DFT results

r²SCAN+rVV10 predicts that K<sub>2</sub>MgGeSeS<sub>3</sub> in Cm has a ΔE<sub>mix</sub> vs. I-42m K<sub>2</sub>MgGeSe<sub>4</sub> and I-42m K<sub>2</sub>MgGeS<sub>4</sub> of 4.401 meV atom⁻¹.